First-principles data

1. C3H6CrN2O6 in P2_1/m, No. 11: r2SCAN+rVV10 calculated Eg (direct) 1.576 eV
2. Au8BiIn2 in P-1, No. 2: MACE-MPA-0 (machine-learned potential) (remark: doubtful) G_VRH 9.99 GPa, VRH Young's modulus 28.83 GPa, νH 0.444, longitudinal sound velocity vl (polycrystalline) 2.598 km/s, transverse wave speed cT in a polycrystalline solid 0.828 km/s, ΘD (elastic) 101.9 K